Compound	Space group	Method	Result
Cu4P8Si	I41/a	r2SCAN	P–P nearest-neighbor distance 2.18 Å; nearest-neighbour Si–P distance 2.25 Å; nearest-neighbour Cu–P distance 2.26 Å
CaV4O10 (calcium vanadium oxide)	Pmm2	r2SCAN+U	nearest-neighbour V–O distance 1.57 Å; nearest-neighbour Ca–O distance 2.33 Å
Cs2Ge3HfO9	P63/m	r2SCAN	nearest-neighbour Ge–O distance 1.72 Å; nearest-neighbour Hf–O distance 2.08 Å; nearest-neighbour Cs–O distance 3.14 Å
Cl3Cu3H6O6Y	P-3m1	r2SCAN	nearest-neighbour O–H distance 0.98 Å; nearest-neighbour Cu–O distance 1.97 Å; nearest-neighbour H–Cl distance 2.34 Å; nearest-neighbour Y–O distance 2.36 Å
In3HfF7 (indium hafnium fluoride)	Cm	r2SCAN+rVV10	nearest-neighbour Hf–F distance 1.97 Å; nearest-neighbour In–F distance 2.28 Å
alpha-H2Mg	P42/mnm	r2SCAN	nearest-neighbour Mg–H distance 1.93 Å
BaCaO4	P-1	r2SCAN	O–O nearest-neighbor distance 1.47 Å; nearest-neighbour Ca–O distance 2.28 Å; nearest-neighbour Ba–O distance 2.69 Å
GeTe8V4	F-43m	r2SCAN+rVV10	nearest-neighbour Ge–Te distance 2.67 Å; nearest-neighbour V–Te distance 2.67 Å
Li2C2 (lithium carbide)	Immm	r2SCAN	C–C nearest-neighbor distance 1.25 Å; nearest-neighbour Li–C distance 2.20 Å
YSnF7	P21	r2SCAN	nearest-neighbour Sn–F distance 1.96 Å; nearest-neighbour Y–F distance 2.16 Å
Sm2Sn2O7 (samarium tin oxide)	Fd-3m	r2SCAN	nearest-neighbour Sn–O distance 2.06 Å; nearest-neighbour Sm–O distance 2.28 Å
Cl2Mn3O8Sr4	I4/mmm	r2SCAN+U+rVV10	nearest-neighbour Mn–O distance 1.91 Å; nearest-neighbour Sr–O distance 2.52 Å; nearest-neighbour Sr–Cl distance 2.96 Å